First-principles data

PBE+rVV10L gives a sheet of Pt2PBr [R3m] (3 layers) (remark: doubtful: the gap is so narrow that the bands may be crossed or inverted) a calculated minimum direct band gap of 0.664 eV.